Calculated properties

| formula | symmetry | case | method | remark | work function [eV] |
|---|---|---|---|---|---|
| HfZr2Se2Te4 | Cm, no. 8 | two-dimensional structure, 2 monolayers | DFT (LDA) | - | 5.15 |
| (1 1 0)-oriented Y2PdAg surface | P4/mmm, no. 123 | 14.9 Å slab | DFT-PBEsol | - | 3.27 |
| PtPdTe3Se | - | neutral Te vacancy (site 1 of 3) in a sheet, 24-atom cell | HISS+SOC | doubtful | 5.78 |
| BaRu2Ge2 | Fddd | (010) surface, 7.9 Å film | DFT-r2SCAN | - | 3.80 |
| (0 0 1)-oriented ScPdIn2 surface | Cmcm, no. 63 | 14.5 Å slab | DFT (LDA) | - | 4.05 |
| V2Sn3Se10 | C2/m, no. 12 | two-dimensional structure, 2 monolayers | r2SCAN+D3(BJ) | - | 5.90 |
| (0 1 0)-oriented AuZn5 surface | P21/m, no. 11 | 4.0 Å slab | DFT-r2SCAN | doubtful | 3.91 |
| (1 0 0)-oriented LaRhNiP2 surface | P4/nmm, no. 129 | 10.2 Å slab | HISS | - | 3.88 |
| (1 1 0)-oriented RuOsTe4 surface | P2/m, no. 10 | 6.4 Å slab | DFT-PBEsol | - | 4.58 |
| ScAuSn | P63mc | (10-10) surface, 11.8 Å film | r2SCAN+D3(BJ)-ATM | - | 4.62 |
| ZrRuIrAl | F-43m | (110) surface, 4.4 Å film | SG4 | - | 4.14 |
| (1 1 0)-oriented V3W5 surface | P4/mmm, no. 123 | 8.7 Å slab | DFT-r2SCAN | - | 4.83 |
| K2IrCl2Br4 | C2/m | (001) surface, 17.5 Å film | TASK | - | 5.96 |
| (1 0 0)-oriented Sc5In2Al surface | I4/mmm, no. 139 | 6.7 Å slab | HISS | - | 3.41 |
| (10-11)-oriented RhPt2Sn4 surface | R-3m, no. 166 | 7.2 Å slab | DFT-HSE06 | - | 4.25 |
| (0001)-oriented Fe3Ir surface | R-3m, no. 166 | 5.1 Å slab | DFT-PBEsol | - | 4.53 |